Simulation summary

At the PBEsol on HSE06 geometries level, a barium dopant on a zirconium site (BaZr) in monoclinic ZrO2 (charge -1, spin 1/2, about C1 symmetry, nucleus: Zr with 7 O at 2.05 to 2.23 Å, 2.19 Å from the atom with the most spin) (remark: this charge is never the stable one; the isotropic part lacks core polarization) shows an axial ⁹¹Zr hyperfine coupling b (A∥ = a + 2b) of 0.23 MHz.